formula, case, functional, remark, result
amorphous In-Ga-O with In:Ga = 1:5, "O atom (bonded to 1 In and 2 Ga; to 2 In and 2 Ga without the defect; 2.55 Å from the defect) at interstitial H (charge -1; as a hydroxyl; nearest metals In at 2.5 Å, Ga at 2.6 Å, Ga at 2.6 Å, In at 3.0 Å and Ga at 3.2 Å)", HSE06 on r2SCAN geometries, "such values missed their lab check; a learned potential made the glass; metals trap two of the electrons, and in HSE06 such forms are almost never as stable as charge +1", ¹⁷O quadrupolar coupling constant C_Q 4.19 MHz
amorphous Ga-Zn-O with Ga:Zn = 5:1, "O atom (bonded to 2 Ga and 1 Zn; 2.94 Å from the defect) at an O vacancy (charge +2; the missing O was bonded to 2 Ga and 1 Zn; nearest metals Ga at 2.1 Å, Ga at 2.5 Å, Zn at 2.6 Å, Ga at 2.9 Å and Ga at 3.3 Å)", LAK on r2SCAN geometries, such values missed their lab check; a learned potential made the glass; includes a lasting rearrangement of the glass, ¹⁷O quadrupolar coupling constant C_Q 5.75 MHz
a-InGaZnO4 model prepared by cooling at 3 K/ps, "O atom (bonded to 2 Ga and 2 Zn; 3.06 Å from the defect) at an O vacancy with one H 2.2 Å away (charge -1; as H on metal; the missing O was bonded to 2 Ga and 1 Zn; the metals nearest to the vacant site are Ga at 1.6 Å, Ga at 1.6 Å, Zn at 2.1 Å, Ga at 3.2 Å and Zn at 3.4 Å)", LAK on r2SCAN geometries, "such values missed their lab check; a learned potential made the glass; metals trap two of the electrons, and in HSE06 such forms are almost never as stable as charge +1", ¹⁷O quadrupolar coupling constant C_Q 2.87 MHz
amorphous Ga-Zn-O with Ga:Zn = 1:1, "O atom (bonded to 2 Ga and 1 Zn at 1.81 to 1.95 Å) (the lower in coupling of 2 such), defect-free, quenched sample 7", HSE06 on r2SCAN geometries, such values missed their lab check; a learned potential made the glass, ¹⁷O quadrupolar coupling constant C_Q 4.44 MHz
amorphous In-Ga-O with In:Ga = 1:2, "O atom (bonded to 2 In and 1 Ga; 3.94 Å from the defect) at interstitial H (charge -1; as a hydroxyl; nearest metals Ga at 2.4 Å, Ga at 2.6 Å, In at 2.7 Å, Ga at 2.9 Å and In at 2.9 Å)", LAK on r2SCAN geometries, "such values missed their lab check; a learned potential made the glass; metals trap two of the electrons, and in HSE06 such forms are almost never as stable as charge +1; includes a lasting rearrangement of the glass", ¹⁷O quadrupolar coupling constant C_Q 4.91 MHz
amorphous In-Ga-Zn oxide (In:Ga:Zn = 3:2:1), "O atom (bonded to 1 In, 1 Ga and 1 Zn; 3.31 Å from the defect) at an O vacancy (charge +2; the missing O was bonded to 1 In, 1 Ga and 1 Zn; nearest metals In at 2.2 Å, Ga at 2.5 Å, Zn at 2.7 Å, Zn at 2.7 Å and In at 3.5 Å)", DFT-r2SCAN, such values missed their lab check; a learned potential made the glass, ¹⁷O quadrupolar coupling constant C_Q 4.38 MHz; electric field gradient asymmetry parameter 0.64
amorphous In-Ga oxide (In:Ga = 1:1), "O atom (bonded to 1 In and 2 Ga; 3.19 Å from the defect) at an O vacancy holding two H (charge +2; as one H on metal and a hydroxyl; the missing O was bonded to 3 Ga; nearest metals Ga at 1.9 Å, Ga at 2.0 Å, Ga at 2.4 Å, In at 3.3 Å and Ga at 3.3 Å)", LAK on r2SCAN geometries, such values missed their lab check; a learned potential made the glass, ¹⁷O quadrupolar coupling constant C_Q 3.51 MHz
a-In–Ga–Zn–O with cation ratio In:Ga:Zn = 2:3:1, "O atom (neighbours Ga at 1.81 Å (which has 3 O), Zn at 1.95 Å (4 O), In at 2.14 Å (5 O); 1.96 Å from the defect) at an O vacancy holding one H (charge +1; as H on metal; the missing O was bonded to 1 In, 2 Ga and 1 Zn; nearest metals Ga at 1.8 Å, Zn at 2.2 Å, In at 2.4 Å, Ga at 3.1 Å and Zn at 3.5 Å)", LAK on r2SCAN geometries, such values missed their lab check; a learned potential made the glass; includes a lasting rearrangement of the glass, ¹⁷O quadrupolar coupling constant C_Q 4.84 MHz; electric field gradient asymmetry parameter 0.21
amorphous In-Ga-Zn oxide (In:Ga:Zn = 2:1:3), "O atom (bonded to 1 In, 1 Ga and 2 Zn; 3.02 Å from the defect) at an O vacancy (charge +2; the missing O was bonded to 2 In and 1 Zn; nearest metals In at 2.3 Å, In at 2.5 Å, Zn at 2.8 Å, Ga at 2.9 Å and Ga at 3.0 Å)", LAK on r2SCAN geometries, such values missed their lab check; a learned potential made the glass, ¹⁷O quadrupolar coupling constant C_Q 1.69 MHz
amorphous In-Zn-O with In:Zn = 1:2, "O atom (bonded to 1 In and 3 Zn; 2.55 Å from the defect) at interstitial H (charge -1; as H on metal; nearest metals Zn at 1.6 Å, In at 1.8 Å, Zn at 2.3 Å, Zn at 3.3 Å and In at 3.4 Å)", LAK on r2SCAN geometries, such values missed their lab check; a learned potential made the glass; usually not the lowest form at this charge, ¹⁷O quadrupolar coupling constant C_Q -1.58 MHz
amorphous In-Ga oxide (In:Ga = 2:1), "O atom (bonded to 1 In and 2 Ga; 3.21 Å from the defect) at interstitial H (charge -1; as a hydroxyl; nearest metals In at 2.6 Å, In at 2.6 Å, In at 2.8 Å, In at 2.9 Å and In at 3.3 Å)", LAK on r2SCAN geometries, "such values missed their lab check; a learned potential made the glass; metals trap two of the electrons, and in HSE06 such forms are almost never as stable as charge +1", ¹⁷O quadrupolar coupling constant C_Q 4.51 MHz
a-In–Ga–Zn–O with cation ratio In:Ga:Zn = 1:4:1, "O atom (bonded to 2 Ga and 1 Zn; 3.47 Å from the defect) at an O vacancy holding one H (charge +1; as H on metal; the missing O was bonded to 1 In, 1 Ga and 1 Zn; nearest metals Ga at 1.9 Å, In at 2.1 Å, Zn at 2.2 Å, Ga at 3.5 Å and Zn at 3.6 Å)", LAK on r2SCAN geometries, such values missed their lab check; a learned potential made the glass, ¹⁷O quadrupolar coupling constant C_Q 4.69 MHz
amorphous Ga-Zn-O with Ga:Zn = 2:1, "O atom (bonded to 2 Ga and 1 Zn; 3.20 Å from the defect) at an O vacancy holding one H (charge +1; as H on metal; the missing O was bonded to 2 Ga and 1 Zn; nearest metals Zn at 1.9 Å, Ga at 2.0 Å, Ga at 2.5 Å, Ga at 3.1 Å and Ga at 3.2 Å)", DFT-r2SCAN, "such values missed their lab check; a learned potential made the glass; the sign means little, as η is near 1", ¹⁷O quadrupolar coupling constant C_Q 5.10 MHz; electric field gradient asymmetry parameter 0.95
amorphous In-Zn oxide (In:Zn = 1:3), "O atom (bonded to 1 In and 3 Zn; 3.63 Å from the defect) at interstitial H (charge +1; as a hydroxyl; nearest metals Zn at 2.4 Å, Zn at 2.5 Å, In at 2.6 Å, In at 2.9 Å and Zn at 2.9 Å)", DFT-r2SCAN, "such values missed their lab check; a learned potential made the glass; includes a lasting rearrangement of the glass; the sign means little, as η is near 1", ¹⁷O quadrupolar coupling constant C_Q 3.39 MHz; electric field gradient asymmetry parameter 0.90